Calculated properties

Crystal; Space group; Theory; Bulk elastic modulus [GPa]
Ga4Ni4Y3; Immm; r2SCAN meta-GGA; 108